Computed values

zircon-type TaBO4 by evGW0 from r2SCAN => evGW0 direct band gap 5.92 eV
monoclinic TaNbO2N2 (space group No. 12) by evGW0 from r2SCAN => evGW0 direct band gap 3.27 eV
orthorhombic YAlTe3 (space group No. 62) by evGW0 from r2SCAN => evGW0 direct band gap 2.07 eV
β-Ga2O3 (space group No. 12) by evGW0 from r2SCAN => evGW0 direct band gap 5.21 eV; vs experiment: smallest direct gap = 4.9 eV (β, ARPES)